{"compound": "FrCdCl3", "space_group": "P63/mmc", "method": "DFT (r2SCAN)", "electron effective mass m* [m_e]": 0.40}
{"compound": "CsNa4Rb3Se2Te2", "space_group": "I4mm", "method": "LMBJ", "electron effective mass m* [m_e]": 0.35}
{"compound": "F6In2Zr", "space_group": "C2/m", "method": "AM05", "remark": "doubtful", "electron effective mass m* [m_e]": 0.88}
{"compound": "CdS3Te2Zn4", "space_group": "Imm2", "method": "vdW-DF-C09", "electron effective mass m* [m_e]": 0.11}
{"compound": "CsRb3S2", "space_group": "P-4m2", "method": "hybrid DFT (HSE06)", "electron effective mass m* [m_e]": 0.36}
{"compound": "Al5P3As2", "space_group": "I-4m2", "method": "DFT (r2SCAN)", "remark": "doubtful", "electron effective mass m* [m_e]": 0.37}
{"compound": "K2Ba2GaBO6", "space_group": "Cm", "method": "SCAN", "electron effective mass m* [m_e]": 0.60}
{"compound": "Mg2O6SiSn", "space_group": "R3", "method": "DFT (LDA)", "electron effective mass m* [m_e]": 0.39}
{"compound": "Ca6S2Se3Te", "space_group": "C2/m", "method": "DFT (r2SCAN)", "remark": "doubtful", "electron effective mass m* [m_e]": 0.41}
{"compound": "CdCl6Ge2", "space_group": "C2/m", "method": "rVV10", "electron effective mass m* [m_e]": 0.73}
{"compound": "InS3Y", "space_group": "R3c", "method": "DFT-PBEsol", "electron effective mass m* [m_e]": 0.44}
{"compound": "SnSi5P8", "space_group": "Pm", "method": "r²SCAN+SOC", "remark": "doubtful: the gap is so narrow that the bands may be inverted", "electron effective mass m* [m_e]": 0.35}
{"compound": "CsSbS2", "space_group": "R3m", "method": "DFT (r2SCAN)", "electron effective mass m* [m_e]": 0.25}
{"compound": "O10TaV3", "space_group": "P1", "method": "DFT (r2SCAN)", "remark": "doubtful", "electron effective mass m* [m_e]": 3.05}
{"compound": "H4KRb3", "space_group": "Cmmm", "method": "OFR2", "remark": "doubtful", "electron effective mass m* [m_e]": 0.51}
{"compound": "Al3In2P4Sb", "space_group": "P1", "method": "DFT (r2SCAN)", "remark": "doubtful", "electron effective mass m* [m_e]": 0.35}
{"compound": "Au2Cs3RbSb2", "space_group": "Pm", "method": "r²SCAN+SOC", "electron effective mass m* [m_e]": 0.59}
{"compound": "CaCl6Na2Pb", "space_group": "R3", "method": "DFT-PBEsol", "electron effective mass m* [m_e]": 1.38}
{"compound": "BrCaNSr", "space_group": "R-3m", "method": "DFT-PBEsol", "electron effective mass m* [m_e]": 0.54}
{"compound": "LaTeF", "space_group": "P-6m2", "method": "DFT (r2SCAN)", "electron effective mass m* [m_e]": 0.29}
{"compound": "AlGaIn2S2Se2", "space_group": "Pm", "method": "PBEsol+D3(BJ)", "electron effective mass m* [m_e]": 0.17}
{"compound": "Al2B4As3Sb3", "space_group": "P3m1", "method": "DFT-PBEsol", "electron effective mass m* [m_e]": 0.17}
{"compound": "AlInN4Sc2", "space_group": "C2/m", "method": "DFT (r2SCAN)", "remark": "doubtful", "electron effective mass m* [m_e]": 0.63}
{"compound": "BeCd4MgSe2Te4", "space_group": "C2", "method": "DFT-PBEsol", "electron effective mass m* [m_e]": 0.10}
{"compound": "Al3As4Ga2P", "space_group": "Imm2", "method": "DFT (LDA)", "remark": "doubtful", "electron effective mass m* [m_e]": 0.10}
{"compound": "barium molybdate(VI) (BaMoO4)", "space_group": "I4_1/amd", "method": "r²SCAN+rVV10", "electron effective mass m* [m_e]": 1.07}
{"compound": "InScB2N4", "space_group": "I-42m", "method": "DFT (r2SCAN)", "electron effective mass m* [m_e]": 0.61}
{"compound": "ScNaTe2", "space_group": "R3m", "method": "DFT (r2SCAN)", "electron effective mass m* [m_e]": 0.78}
{"compound": "BMgN3Sr2", "space_group": "P4/mmm", "method": "DFT (r2SCAN)", "electron effective mass m* [m_e]": 0.21}
{"compound": "HgSSeZn", "space_group": "Cc", "method": "DFT-PBEsol", "remark": "doubtful: the gap is so narrow that the bands may be inverted", "electron effective mass m* [m_e]": 0.03}
{"compound": "zinc orthosilicate (Zn2SiO4)", "space_group": "Cmc2_1", "method": "r²SCAN+D4", "electron effective mass m* [m_e]": 0.30}
{"compound": "BiCsKLi", "space_group": "R3m", "method": "DFT (r2SCAN)", "electron effective mass m* [m_e]": 0.10}